We ran rev-vdW-DF2 on the reaction Ru(CO)4(g) + 3 [AlH(CH3)2]2(g) → RuAl6(s) + 4 CO(g) + 3 H2(g) + 12 CH3(g) (remark: this method missed its lab check, putting depositions too far uphill) and found that its reaction energy from total electronic energies is 23.17 eV, its Δ_rG at 200 °C, p_i = 1 bar for every gas is 12.21 eV, its Δ_rG at 300 °C, p_i = 1 bar for every gas is 10.22 eV and its Δ_rG at 400 °C, p_i = 1 bar for every gas is 8.26 eV.